formula; symmetry; theory; result
CaMgAg4In2; No. 166; DFT (r2SCAN); "plasma frequency 6.07 eV; rms Fermi velocity 9.00 ×10⁵ m/s; resistivity times mean free path 13.2 ×10⁻¹⁶ Ω m²; lowest plasma frequency 5.67 eV; highest plasma frequency 6.26 eV; resistivity times mean free path along best axis 12.5 ×10⁻¹⁶ Ω m²"
Ba4ZnGa; P4/mmm; r²SCAN+rVV10; "plasma frequency 2.88 eV; rms Fermi velocity 4.66 ×10⁵ m/s; resistivity times mean free path 28.7 ×10⁻¹⁶ Ω m²; lowest plasma frequency 1.35 eV; highest plasma frequency 3.39 eV; resistivity times mean free path along best axis 21.0 ×10⁻¹⁶ Ω m²"
Sr3InGe3; No. 12; DFT (r2SCAN); "plasma frequency 1.10 eV; rms Fermi velocity 2.80 ×10⁵ m/s; resistivity times mean free path 130 ×10⁻¹⁶ Ω m²; lowest plasma frequency 0.90 eV; highest plasma frequency 1.39 eV; resistivity times mean free path along best axis 92.8 ×10⁻¹⁶ Ω m²"
TiZn15; No. 187; DFT (r2SCAN); "plasma frequency 4.73 eV; rms Fermi velocity 6.67 ×10⁵ m/s; resistivity times mean free path 15.9 ×10⁻¹⁶ Ω m²; lowest plasma frequency 3.75 eV; highest plasma frequency 5.15 eV; resistivity times mean free path along best axis 13.7 ×10⁻¹⁶ Ω m²"
Ti8TaNb2; No. 12; DFT (r2SCAN); "plasma frequency 2.70 eV; rms Fermi velocity 2.05 ×10⁵ m/s; resistivity times mean free path 15.1 ×10⁻¹⁶ Ω m²; lowest plasma frequency 2.51 eV; highest plasma frequency 2.90 eV; resistivity times mean free path along best axis 13.7 ×10⁻¹⁶ Ω m²"
Ca2NiRh; No. 160; r²SCAN+rVV10; "plasma frequency 3.11 eV; rms Fermi velocity 3.23 ×10⁵ m/s; resistivity times mean free path 20.7 ×10⁻¹⁶ Ω m²; lowest plasma frequency 2.92 eV; highest plasma frequency 3.20 eV; resistivity times mean free path along best axis 17.3 ×10⁻¹⁶ Ω m²"
Ba2MgBi3; Pnma; r²SCAN+rVV10; "plasma frequency 2.11 eV; rms Fermi velocity 4.38 ×10⁵ m/s; resistivity times mean free path 50.6 ×10⁻¹⁶ Ω m²; lowest plasma frequency 0.93 eV; highest plasma frequency 3.21 eV; resistivity times mean free path along best axis 23.8 ×10⁻¹⁶ Ω m²"
Sr2Au4Sn3Bi; No. 115; DFT (r2SCAN); "plasma frequency 4.32 eV; rms Fermi velocity 7.07 ×10⁵ m/s; resistivity times mean free path 19.7 ×10⁻¹⁶ Ω m²; lowest plasma frequency 3.58 eV; highest plasma frequency 4.64 eV; resistivity times mean free path along best axis 17.1 ×10⁻¹⁶ Ω m²"
La3SnC; No. 2; DFT (r2SCAN); "plasma frequency 2.07 eV; rms Fermi velocity 2.72 ×10⁵ m/s; resistivity times mean free path 33.6 ×10⁻¹⁶ Ω m²; lowest plasma frequency 1.60 eV; highest plasma frequency 2.54 eV; resistivity times mean free path along best axis 24.1 ×10⁻¹⁶ Ω m²"
La4SbTe3; No. 139; r²SCAN+rVV10; "plasma frequency 4.30 eV; rms Fermi velocity 6.58 ×10⁵ m/s; resistivity times mean free path 18.0 ×10⁻¹⁶ Ω m²; lowest plasma frequency 3.97 eV; highest plasma frequency 4.45 eV; resistivity times mean free path along best axis 16.8 ×10⁻¹⁶ Ω m²"
MgRuRhSi; No. 216; DFT (r2SCAN); "plasma frequency 6.33 eV; rms Fermi velocity 8.85 ×10⁵ m/s; resistivity times mean free path 10.9 ×10⁻¹⁶ Ω m²"
La6CoIn2C; No. 148; DFT (r2SCAN); "plasma frequency 2.27 eV; rms Fermi velocity 2.80 ×10⁵ m/s; resistivity times mean free path 28.3 ×10⁻¹⁶ Ω m²; lowest plasma frequency 2.16 eV; highest plasma frequency 2.32 eV; resistivity times mean free path along best axis 27.6 ×10⁻¹⁶ Ω m²"
La2PdAu; No. 26; DFT (r2SCAN); "plasma frequency 2.84 eV; rms Fermi velocity 3.14 ×10⁵ m/s; resistivity times mean free path 21.2 ×10⁻¹⁶ Ω m²; lowest plasma frequency 2.58 eV; highest plasma frequency 2.97 eV; resistivity times mean free path along best axis 20.3 ×10⁻¹⁶ Ω m²"
Li2PaTiSe4; No. 10; DFT (r2SCAN); "plasma frequency 0.35 eV; rms Fermi velocity 1.89 ×10⁵ m/s; resistivity times mean free path 804 ×10⁻¹⁶ Ω m²; lowest plasma frequency 0.07 eV; highest plasma frequency 0.51 eV; resistivity times mean free path along best axis 375 ×10⁻¹⁶ Ω m²"
Sc5Mg3; No. 123; DFT (r2SCAN); "plasma frequency 2.93 eV; rms Fermi velocity 3.69 ×10⁵ m/s; resistivity times mean free path 23.0 ×10⁻¹⁶ Ω m²; lowest plasma frequency 0.56 eV; highest plasma frequency 3.56 eV; resistivity times mean free path along best axis 15.7 ×10⁻¹⁶ Ω m²"
Mg3FePd12; P4/mmm; DFT (r2SCAN); "plasma frequency 4.55 eV; rms Fermi velocity 3.52 ×10⁵ m/s; resistivity times mean free path 10.7 ×10⁻¹⁶ Ω m²; lowest plasma frequency 4.14 eV; highest plasma frequency 4.74 eV; resistivity times mean free path along best axis 9.83 ×10⁻¹⁶ Ω m²"
CaAu5Al; No. 119; DFT (r2SCAN); "plasma frequency 4.79 eV; rms Fermi velocity 6.88 ×10⁵ m/s; resistivity times mean free path 16.8 ×10⁻¹⁶ Ω m²; lowest plasma frequency 4.66 eV; highest plasma frequency 4.86 eV; resistivity times mean free path along best axis 16.1 ×10⁻¹⁶ Ω m²"
SrAlSi; No. 187; DFT (r2SCAN); "plasma frequency 3.77 eV; rms Fermi velocity 5.81 ×10⁵ m/s; resistivity times mean free path 20.7 ×10⁻¹⁶ Ω m²; lowest plasma frequency 2.92 eV; highest plasma frequency 4.12 eV; resistivity times mean free path along best axis 17.2 ×10⁻¹⁶ Ω m²"
La2Rh2Zn; No. 127; DFT (r2SCAN); "plasma frequency 2.85 eV; rms Fermi velocity 3.36 ×10⁵ m/s; resistivity times mean free path 21.5 ×10⁻¹⁶ Ω m²; lowest plasma frequency 2.42 eV; highest plasma frequency 3.57 eV; resistivity times mean free path along best axis 13.8 ×10⁻¹⁶ Ω m²"
Sc4Au2O; I4/mmm; DFT (r2SCAN); "plasma frequency 2.96 eV; rms Fermi velocity 2.60 ×10⁵ m/s; resistivity times mean free path 17.1 ×10⁻¹⁶ Ω m²; lowest plasma frequency 2.00 eV; highest plasma frequency 3.34 eV; resistivity times mean free path along best axis 14.1 ×10⁻¹⁶ Ω m²"
La2SeS; P4/mmm; r²SCAN+rVV10; "plasma frequency 5.58 eV; rms Fermi velocity 7.13 ×10⁵ m/s; resistivity times mean free path 12.1 ×10⁻¹⁶ Ω m²; lowest plasma frequency 5.52 eV; highest plasma frequency 5.68 eV; resistivity times mean free path along best axis 11.9 ×10⁻¹⁶ Ω m²"
MgIr2Ge2; P4/nmm; DFT (r2SCAN); "plasma frequency 4.36 eV; rms Fermi velocity 6.33 ×10⁵ m/s; resistivity times mean free path 18.0 ×10⁻¹⁶ Ω m²; lowest plasma frequency 3.18 eV; highest plasma frequency 4.84 eV; resistivity times mean free path along best axis 14.7 ×10⁻¹⁶ Ω m²"
TiTa2Te4; C2/m; DFT (r2SCAN); "plasma frequency 1.43 eV; rms Fermi velocity 2.29 ×10⁵ m/s; resistivity times mean free path 59.5 ×10⁻¹⁶ Ω m²; lowest plasma frequency 1.16 eV; highest plasma frequency 1.69 eV; resistivity times mean free path along best axis 42.2 ×10⁻¹⁶ Ω m²"
LaHfPd2; No. 123; DFT (r2SCAN); "plasma frequency 4.90 eV; rms Fermi velocity 5.12 ×10⁵ m/s; resistivity times mean free path 11.4 ×10⁻¹⁶ Ω m²; lowest plasma frequency 3.69 eV; highest plasma frequency 5.41 eV; resistivity times mean free path along best axis 9.72 ×10⁻¹⁶ Ω m²"